Computed values

Ni5Rh4 (I4/mmm, #139), (1 0 0) facet, 3.9 Å thick film / SevenNet-0 (machine-learned potential) / surface energy per unit area 2.35 J/m²
IrSn2Zr6 (P-62m, #189), arsenic substituting for tin, 1 in every 6 substituted / SevenNet-0 (machine-learned potential) / ΔE_sub -1.24 eV
AsCaMn2N (Cmcm, #63), neutral arsenic on the nitrogen site, periodic cell with 30 atoms / PBEsol+DMFT / largest persistent d-electron local moment in the paramagnet 4.348 Bohr magnetons / largest instantaneous d-shell magnetic moment 4.425 Bohr magnetons
AgAs4Ba4Cu2Li (Cm, #8) / r2SCAN meta-GGA / cell volume per atom 30.7 Å³/atom
NiPt3 (R-3m, #166), (11-20) facet, 4.1 Å thick film / HSE03 / electronic DOS in a window of about ±0.2 eV centered on the Fermi energy 0.343 states/eV per atom / spin polarization near the Fermi level -30.68 % / maximum site-projected spin moment 1.383 Bohr magnetons
ordered W1.5Mo1.5Al (R32, #155), neutral tungsten vacancy, pure-element reservoirs, 32-atom supercell / MACE-MPA-0 (machine-learned potential) / formation energy 2.55 eV
Cs3RbPd2H8 (P-4) / SCAN (remark: doubtful: it includes the strain energy of another functional's geometry) / energy relative to the composition-weighted average of Cs2PdH4 and Rb2PdH4 in their P42/mnm forms 2.733 meV/atom
ordered Mg0.2Cd0.2Zn0.6Te (Cm, #8), (0 1 0) facet, 6.6 Å thick film / GGA-PBEsol / surface energy per unit area 0.33 J/m²
AuBaO2 (P63/mmc, #194), fluorine substituting for oxygen, 1 in every 16 substituted / DFT-LDA / electronic DOS in a window of about ±0.4 eV centered on the Fermi energy 1.039 states/eV per atom
MgCdTe2 (R3m), (11-20) surface, 9.2 Å film / HSE12 / computed direct band gap 2.948 eV
AgAsKRb (P21/m, #11) / r2SCAN meta-GGA / cell volume per atom 31.4 Å³/atom
Cu2MgSe2, thin film exposing the (11-20) face, approximately 8 Å thick, indexed in the unit cell of the ordered structure / DFT-LDA / E_vac − E_CBM 4.40 eV
As4CdGa2Si (I-42m, #121) / GGA-PBEsol / cell volume per atom 23.2 Å³/atom
Au4GeSr5 (P4/mmm, #123), (1 0 1) facet, 11.0 Å thick film / r2SCAN+SOC (remark: doubtful: it includes the strain energy of another functional's geometry) / surface energy per unit area 0.81 J/m²
RuSc2Zn4 (P4/nmm, #129), (1 0 0) facet, 10.0 Å thick film / r2SCAN meta-GGA / average nearest-neighbor distance 2.550 angstrom / height difference between the highest and lowest nuclei in the film 9.443 angstrom / smallest interatomic separation 2.450 angstrom
Mo8Ta (I4/mmm, #139), (1 1 0) facet, 13.3 Å thick film / HSE06 hybrid DFT / WF 4.54 eV
ordered BiSeI0.5Cl0.5 (Pmn21, #31) / MACE-MPA-0 (machine-learned potential) / ΔH_f -0.62 eV atom⁻¹
S3Sb2 (P21/c, #14), two-dimensional (2D) nanosheet, thickness 1 layer / DFT-LDA / IP 5.69 eV
ordered Ta0.6Nb0.4N (P-6m2, #187), neutral niobium vacancy, periodic cell with 40 atoms / r2SCAN+SOC / electronic DOS in a window of about ±0.4 eV centered on the Fermi energy 0.190 states/eV per atom
IrPtSi2Zr2 (Pmn21, #31) / MS0 / electronic DOS in a window of about ±0.4 eV centered on the Fermi energy 0.458 states/eV per atom
C2CsN5 (C2/c, #15), germanium substituting for carbon (3-fold site), with 25% germanium / r2SCAN meta-GGA / lattice constant a 8.468 angstrom / unit-cell edge length b 11.68 angstrom / cell length c 7.016 angstrom / avg. dopant–NN distance (3 neighbors) 1.825 angstrom / change in cell volume per atom 6.851 %
MgPt2Y (P4/mmm, #123), (1 1 0) facet, 4.9 Å thick film / TM / electronic DOS in a window of about ±0.2 eV centered on the Fermi energy 0.431 states/eV per atom
CrF5 (C2/c), Cl substituting for F (site 2 of 3), 1 in 30 / r2SCAN+rVV10 / lattice constant a 9.326 angstrom / unit-cell edge length b 4.936 angstrom / cell length c 7.012 angstrom / mean distance between the dopant and the closest atom 2.169 angstrom / change in cell volume per atom 5.227 %
BrOPu (P4/nmm, #129), (1 0 0) facet, 8.1 Å thick film / HSE06 hybrid DFT / IP 4.86 eV
CoFe6, thin film exposing the (11-20) face, ~10 Å thick ({321} of the parent cubic lattice) / GGA-PBEsol / computed band gap 0.00 eV
CsH (P63/mmc, #194), (10-10) facet, 18.6 Å thick film / SCAN+rVV10 (remark: doubtful: it includes the strain energy of another functional's geometry) / surface energy per unit area 0.24 J/m²
C11b AlCr2 (I4/mmm, #139), beryllium substituting for aluminum, with 20% beryllium / DFT-LDA / electronic DOS in a window of about ±0.4 eV centered on the Fermi energy 0.752 states/eV per atom
S2SeTe3Ti3 (R3, #146) / rev-vdW-DF2 / electronic DOS in a window of about ±0.4 eV centered on the Fermi energy 0.538 states/eV per atom
IrRu2Si3 (P4/mmm, #123), (1 0 1) facet, 8.4 Å thick film / HSEsol / WF 4.53 eV
In2LaPd8 (P-1, #2), (0 1 0) facet, 12.3 Å thick film / N12 / electronic DOS in a window of about ±0.2 eV centered on the Fermi energy 0.418 states/eV per atom
ScV2Ga4 (I4/mmm), neutral Ga vacancy, 28-atom cell, from the pure elements / HSE06 hybrid DFT (remark: doubtful: it includes the strain energy of another functional's geometry) / formation energy 2.62 eV
Si2V (I4/mmm, #139), neutral silicon vacancy, periodic cell with 27 atoms / HSEsol / electronic DOS in a window of about ±0.4 eV centered on the Fermi energy 0.401 states/eV per atom